First-principles data

NaSr4SiS4 [No. 82] was studied in r2SCAN meta-GGA, where its total magnetic moment per atom equals 0.0 μB per atom. Within r2SCAN meta-GGA, CsBiO(SO4) [No. 2] is found to have a formation energy from the elements of -1.7 eV atom⁻¹. Within r2SCAN+rVV10, a (0001)-oriented surface of Sc6HfZr2N6 (scandium hafnium zirconium nitride) [No. 162] is found to have a surface energy γ of 1.7 J/m². Within r2SCAN meta-GGA, Sc2AsP [No. 166] is found to have a bulk modulus B0 of 97 GPa. CuZn32Te32 (copper zinc telluride) [No. 160] was studied in r2SCAN meta-GGA, where its formation energy from the elements equals -0.5 eV atom⁻¹. Sr2PbO4 (strontium orthoplumbate) [No. 55] (element: O, temperature: 1200, vacancies: 2) was studied in PET-MAD corrected by r2SCAN, by classical dynamics (remark: perhaps an upper limit), where its log₁₀ Dtr of O (or upper bound) at 1200 K for a vacancy fraction of 2% on its sublattice (classical MD, DFT-corrected potential) equals -7.15 cm²/s. Mn2WSi (manganese tungsten silicide) [No. 225] (compare: mixture) was studied in LDA against the same mixture relaxed again, where its LDA decomposition energy (compound minus competing-phase mixture) equals -89 meV per atom. A (105)-oriented surface of W5Si6 (tungsten silicide) [No. 139] was studied in r2SCAN meta-GGA, where its surface energy γ equals 2.6 J/m². Ta2C (ditantalum carbide) [No. 166] was studied in r2SCAN meta-GGA, where its crystallographic density Dx equals 14.90 g/cm^3, its formation energy ΔEcp relative to the most competing phases equals 119 meV per atom, its cohesive energy (E_coh) equals 8.42 eV atom⁻¹ and its DOS(EF) equals 0.46 per eV per atom. When Ta2C (P-3m1) is measured, the density is 15.1 g/cm³ (298 K). When Ta2C (hexagonal) is measured, the cohesive energy is 8.58 eV per atom (atomization energy from thermochemical data at 298 K). Ga2V4O9 (gallium vanadium oxide) [No. 165] was studied in HSE06 hybrid DFT, where its calculated smallest direct gap equals 2.37 eV, its crystallographic density Dx equals 5.42 g/cm^3 and its formation energy ΔEcp relative to the most competing phases equals 43 meV per atom. The (110) surface of ScTiPd2 [Fm-3m] was studied in r2SCAN meta-GGA, where its surface energy γ equals 1.2 J/m². Within r2SCAN meta-GGA, a H interstitial (H_i) in Ba-Ag-In compound BaAgIn4 [No. 63] is found to have a H–host binding energy for a single guest atom of -0.26 eV, an effective volume of one added hydrogen atom of 9.7 Å³ and a ΔM_tot of the cell on adding one H atom of 0.00 μ_B. Cd6Te5S [P3m1] was studied in r2SCAN+rVV10, where its formation energy from the elements equals -0.5 eV atom⁻¹. Within RPBE, the Rh-Pt-Ga compound RhPt4Ga2 [No. 72] (remark: +0.41 eV and +0.15 eV on other faces) is found to have a ΔE_OH* (RPBE) of 0.12 eV. CsTh2AsP2 [No. 164] was studied in HSE06 with spin-orbit coupling, where its calculated energy gap equals 1.2 eV. Within r2SCAN meta-GGA, Hf3SiB4 [P-6m2] is found to have a formation energy from the elements of -0.9 eV atom⁻¹. TlHgInTe4 [I-4] was studied in r2SCAN+rVV10, where its formation energy from the elements equals -0.3 eV atom⁻¹. Within r2SCAN meta-GGA, a (110)-oriented surface of Rh-Pd-In compound RhPdIn2 [No. 225] is found to have a WF of 4.6 eV. Within an optimally tuned hybrid (PBE-based), orthorhombic Bi2Se3 [Pnma] is found to have a tuned percentage of short-range HF exchange of 20.9 % and a position variance ⟨r²⟩ − ⟨r⟩² of the tuning Wannier function of 3.99 Å². Within r2SCAN meta-GGA, the (001) Sr2Gd5As3Te4 surface [No. 139] is found to have a WF of 2.2 eV. A (31-1)-oriented surface of Y2Sc3O7 (yttrium scandium oxide) [No. 12] was studied in r2SCAN meta-GGA, where its surface energy γ equals 1.2 J/m². A (331)-oriented surface of Ca4Al6O12(O2) [No. 42] was studied in r2SCAN meta-GGA (remark: may be polar), where its surface energy γ equals 1.6 J/m². PbLu5Y6O18 (lead lutetium yttrium oxide) [No. 1] was studied in r2SCAN meta-GGA, where its crystallographic density Dx equals 7.21 g/cm^3, its formation energy ΔEcp relative to the most competing phases equals 76 meV per atom and its cohesive energy (E_coh) equals 6.91 eV atom⁻¹. A (010)-oriented surface of CaLaGe3 (calcium lanthanum germanide) [No. 63] was studied in DFT (PBEsol), where its surface energy γ equals 0.5 J/m². Ba3W2O9 (barium tungsten oxide) [No. 167] was studied in r2SCAN meta-GGA, where its crystallographic density Dx equals 7.35 g/cm^3, its formation energy ΔEcp relative to the most competing phases equals -2 meV per atom and its cohesive energy (E_coh) equals 6.30 eV atom⁻¹. Within r2SCAN+rVV10, AlBH4 [No. 216] is found to have a crystallographic density Dx of 1.04 g/cm^3, a formation energy ΔEcp relative to the most competing phases of 351 meV per atom and a cohesive energy (E_coh) of 2.98 eV atom⁻¹. Within r2SCAN+rVV10, the (100) SrSiN2 surface [No. 14] is found to have an ionisation potential from a semi-local functional of 2.21 eV and an electron affinity at the semilocal level of -1.12 eV. A (010)-oriented surface of Mg-Ti-Nb-Rh compound Mg4TiNbRh4 [No. 65] was studied in learned potential, on a structure that it relaxed and DFT didn't, where its adsorption energy of CO predicted by a machine-learned interatomic potential on its own optimized structure, with no DFT optimization equals -0.46 eV. Within r2SCAN meta-GGA, the Ba-Zn-Ga compound Ba2ZnGa [No. 11] is found to have a bulk modulus B0 of 24 GPa. Within HSE06 hybrid DFT, BaO (baria) [No. 129] is found to have a calculated energy gap of 4.8 eV. In the lab, BaO (rocksalt, Fm-3m) shows a band gap of 4.0 eV. Within DD-r2SCANH with spin-orbit coupling, Lu4MgAl6O16 [C2/m] is found to have a calculated energy gap of 7.3 eV. NdTiSbO6 [No. 2] was studied in HSEsol, where its crystallographic density Dx equals 5.87 g/cm^3.